Calculated properties

crystal, symmetry, system, method, remark, result
alpha-molybdic anhydride, "Pnma, No. 62", Cu_i, HSE06, a lower state may be missing; a less sure level; less sure for a partly filled d or f shell; a charge may not be stable; the host's gap is unsure; this method missed its lab check, (3+/2+) defect level above the top of the valence band 0.22 eV; (3+/2+) defect level below the bottom of the conduction band 3.30 eV
InAl7N8, Cm, "interstitial Pt, an ordered alloy", DD-RSH-CAM, -, "shortest Pt–N separation, defect charge +4 2.11 Å; shortest Pt–N separation, defect charge +3 2.10 Å; shortest Pt–N separation, defect charge +2 1.81 Å; shortest Pt–N separation, defect charge +1 1.88 Å; shortest Pt–N separation, defect charge 0 2.02 Å"
bare rutile SnO2(110), -, "ordered monolayer of the sulfonic acid C4H10O3S (R-SO3H → RSO3* + H*, R = butyl, H* on a surface anion), 4.66 molecules per nm², 2 per cell", optB88-vdW on rev-vdW-DF2 geometries, not checked against measurements; sensitive to the slab's thickness; not every molecule is bonded to the surface, monolayer formation energy per molecule from the uncoated substrate and the vapor (negative values favorable) -2.59 eV
a free-standing (100) film of 6 cation layers cut from antipolar orthorhombic (Pbca) Hf0.5Zr0.5O2, -, "indexed on a 10.0 × 5.2 × 5.1 Å cell, Hf and Zr in alternate planes, with 2 NH3 taken up on each face per 27 Å² cell", r2SCAN+rVV10, not checked against measurements; the lowest empty level may be a vacuum state; sensitive to the arrangement of H; the k-mesh can miss a band edge, χ (mean of both faces) 0.45 eV; computed band gap (counting any surface states) 4.18 eV
the aqueous reaction CH3COOH + SiF(NHSiH3)3 → SiF(NHSiH3)2(OC(O)(CH3)) + SiH3(NH2), -, "undissociated molecules at 1 mol/L in pure water, no explicit solvent", LC-ωPBE-D3(BJ)/SMD//B3LYP-D4, checked against only a few measurements, reaction Gibbs energy Δ_rG at 25 °C -4.5 kJ/mol
non-crystalline In–Ga–Zn oxide with [In]:[Ga]:[Zn] = 5:1:6, -, "In atom (neighbours O at 2.14, 2.14, 2.17, 2.20, 2.25 and 2.25 Å; nearest metal Zn at 2.89 Å; 5.0 Å from the defect) at an O vacancy holding one H (charge 0; as H on metal; the missing O was bonded to 1 In, 1 Ga and 1 Zn; nearest metals Zn at 1.7 Å, Ga at 1.8 Å, In at 2.3 Å, Zn at 3.4 Å and Zn at 3.5 Å)", HSE06 on r2SCAN geometries, a learned potential made the glass; it may ionize in a larger cell; this form is never the stable one in HSE06, local s spin magnetization inside the PAW sphere 0.003 electrons; p contribution to the atom's net spin in its projector augmented-wave (PAW) sphere 0.004 electrons; d component of the site-projected spin magnetisation (PAW sphere) 0.002 electrons
ScAl, Pm-3m, "B migration by the interstitial mechanism, under 1 bar each of B2H6 and H2, as if the solution stayed dilute and no compound formed", r2SCAN+rVV10 + harmonic transition-state theory on rescaled r2SCAN geometries and vibrations, "not checked against measurements; the whole cell distorts at a saddle, so it may depend much on the cell's size", log₁₀ of the permeability Φ (atoms m⁻¹ s⁻¹) at 100 °C 6.8
amorphous Ga-Zn oxide (Ga:Zn = 5:1), -, "O atom (bonded to 3 Ga; 2.90 Å from the defect) at an O vacancy holding one H (charge +1; as H on metal; the missing O was bonded to 3 Ga; nearest metals Ga at 1.8 Å, Ga at 2.3 Å, Ga at 3.1 Å, Zn at 3.1 Å and Ga at 3.5 Å)", LAK on r2SCAN geometries, such values missed their lab check; a learned potential made the glass, ¹⁷O quadrupolar coupling constant C_Q 5.33 MHz
amorphous SiO2 with 4.1 OH per nm², -, "C atom (in C8H11O2Si; bonded to H and 2 C; one of 5 alike) of the adsorbed product of the step O-H* + SiPh(OMe)3 → O-SiPh(OMe)2* + MeOH, coverage 0.69 per nm²", PBEsol ΔSCF on r2SCAN+rVV10 geometries, "not checked against measurements; one small patch, and a learned potential made the glass; the surface is metastable, as it has a lower form; the product may have lower forms", "core-level C 1s binding-energy shift (relative to C bonded to H and 2 C in gaseous SiPh(OMe)3, a mean over 2 such atoms) -0.37 eV"
"ZnO(10-10) (wurtzite, clean surface)", -, "surface Zn atom (bonded to 3 O, and to N of the adsorbate; 0.3 Å above the adsorbate-free surface's top heavy atom) beside the adsorbed product of the step SiH3* → SiH2* + H* (earlier: SiH3(NiPr2) dissociates at its bond to NiPr2), 0.75 nm⁻² coverage", r2SCAN ΔSCF on r2SCAN+rVV10 geometries, "its lab check passed, but had no case like this; its calibration, in a metal, may not carry over; the product may have lower forms", BE(Zn 2p3/2) relative to E_vac of the surface prior to adsorption (single-line experimental calibration) 1026.92 eV
a free-standing (001) film of 6 cation layers cut from monoclinic (P21/c) HfO2, -, "2×1 cell, bare, doped with 1 Be for Hf and 1 O vacancy per 53 Å² cell, dopants in the second cation layer", r2SCAN on r2SCAN+rVV10 geometries, not checked against measurements, "doping energy per Be atom, wurtzite BeO source and m-HfO2 sink 1.834 eV per Be; doping-induced change in the vacuum level difference (dopant-side surface minus opposite surface) 0.49 eV"
Ge–Si scission in SiGe by F⁻(aq) with NH4⁺(aq) (cluster model: GeH(OH)2-SiH3), -, "1 M pre-complexed etchant, +3 explicit H2O, associative route", LC-ωPBE-D3(BJ)/SMD//B3LYP-D4, this method missed its lab check, "reactant-complex free energy at 25 °C, referenced to the free reactants 19.5 kJ/mol; free energy of the Ge–F bond-forming transition state TS1 relative to the isolated reactants at 25 °C 43.5 kJ/mol; free-energy difference at 25 °C (first intermediate, an adduct, minus separated reactants) 33.6 kJ/mol; ΔG of TS2 vs. separated reactants (Ge–Si cleavage, 25 °C) 155.0 kJ/mol; Gibbs free energy change at 25 °C from the separated reactants to the second intermediate, with the bond broken and a new group bonded to the central atom 140.9 kJ/mol; Gibbs energy ΔG of transition state 3 (hydrogen transfer step) with respect to infinitely separated reactants at 25 °C 144.2 kJ/mol"